First-principles data

Task: estimate the DFT (r2SCAN) result for Na2Ta4W5H11 (I4mm).
Answer: net magnetic moment μ 0.00 μ_B/atom

Task: estimate the DFT-PBE result for ordered Ba0.5Ca0.5Te2 (P4/nbm).
Answer: net magnetic moment μ 0.00 μ_B/atom

Q: What does DFT (r2SCAN) give for HfFe2Si2 (Pbcm)?
A: The net magnetic moment μ is 0.00 μ_B/atom.

Task: estimate the r²SCAN+U result for Cr3TiV2O12 (Cm).
Answer: net magnetic moment μ 0.44 μ_B/atom

Q: What does DFT (r2SCAN) give for MnIr3Si2 (P21/m)?
A: The net magnetic moment μ is 0.00 μ_B/atom.

Q: What does HSEsol give for RbTaS3 (P63/mmc)?
A: The net magnetic moment μ is 0.00 μ_B/atom.

Q: What does DFT (r2SCAN) give for BaBe2GaP3 (P42/mmc)?
A: The net magnetic moment μ is 0.00 μ_B/atom.

Q: What does DFT-PBEsol give for BaSiH2 (Pnma)?
A: The net magnetic moment μ is 0.00 μ_B/atom.

In experiments on Mn0.5Cr0.5O2 (alloy, orthorhombically distorted rutile, CaCl2 type, Pnnm), the saturation moment per atom is 0.107 μB.
Q: What does DFT (r2SCAN) give for manganese chromate (I41md)?
A: The net magnetic moment μ is 0.83 μ_B/atom.

Q: What does r²SCAN+rVV10 give for lanthanum oxybromide (R-3m)?
A: The net magnetic moment μ is 0.00 μ_B/atom.

Task: estimate the DFT (r2SCAN) result for CsRhF4 (C2/c).
Answer: net magnetic moment μ 0.00 μ_B/atom

Q: What does DFT-PBE give for Tl2Au4Se3 (Pmmn)?
A: The net magnetic moment μ is 0.00 μ_B/atom.

Task: estimate the hybrid DFT (HSE06) result for Li2SiF6 (P42/m).
Answer: net magnetic moment μ 0.00 μ_B/atom

Task: estimate the r²SCAN+U result for Cs2FeScO4 (F-43m).
Answer: net magnetic moment μ 0.00 μ_B/atom

Task: estimate the r²SCAN+rVV10 result for ThCo3Ni2 (P6/mmm).
Answer: net magnetic moment μ 0.00 μ_B/atom

Task: estimate the r²SCAN+U result for Pb2MnSiO6 (C2/c).
Answer: net magnetic moment μ 0.00 μ_B/atom